DFT results

crystal; system; theory; remark; result
β-Si3N4; phosphorus at the silicon position complexed with phosphorus at the silicon position, charge 0, Cs symmetry, local vibrational mode: the 3rd highest of 4, in a phonon gap; HSE06 at r2SCAN's lattice; its lab check passed, but had no case like this; vibrational frequency in the harmonic approximation 817 cm^-1
OH-terminated α-cristobalite SiO2(101) with 4.9 single Si-OH groups per nm²; gain peak (mostly the rock of CH3 bonded to N) in the infrared difference spectrum (after less before, reacting groups only, field normal to the surface, 20 cm-1 line width) of the step O-Hf(C5H5)(NMe2)2* → O-HfH(C5H5)(NMe2)* + MeN=CH2 (earlier: HfCp(NMe2)3 binds at O-H and loses NMe2 as HNMe2), 1.6 nm² per periodic cell; r2SCAN+rVV10; "such values missed their lab check in r2SCAN+rVV10; the product may have lower forms"; vibrational frequency in the harmonic approximation 1286 cm^-1
clean Si(111)-2×2 with adatoms; band of the antisymmetric Si-H stretch of SiH2 bonded to two Si (one mode per cell) at the reacting site after the step Si2H6(g) → Si2H5* + H* (at an adatom and the nearest rest atom (bare Si and bare Si)), 1.5 nm² cell; r2SCAN+rVV10; the product may have lower forms; "vibrational frequency in the harmonic approximation 2178 cm^-1; anharmonic wavenumber estimated from a Morse potential 2100 cm^-1; ν̃_harm with H replaced by ²H 1573 cm^-1"
monoclinic HfO2; interstitial carbon, charge +4, C1 symmetry, local vibrational mode: the highest of 4; RPBE at r2SCAN's lattice; "its lab check passed, but had no case like this; the structure may be metastable in r2SCAN"; vibrational frequency in the harmonic approximation 1064 cm^-1